Calculated properties

UAsTe (space group P4/nmm) was studied in DFT-PBEsol, where its electronic density of states near the Fermi level (within about 0.2 eV) equals 2.578 states/eV per atom, its spin polarization near E_F equals 87.73 %, its Hill shear modulus equals 39.15 GPa, its aggregate Young's modulus Y (VRH) equals 101.6 GPa, its elastic tensor component C11 equals 130.3 GPa and its elastic tensor component C12 equals 72.32 GPa.
Within DFT (r2SCAN), V4Pd4AgAu3 (space group C2) (+1% biaxial strain in the (001) plane) is found to have a magnetic moment of 0.6 μB per atom.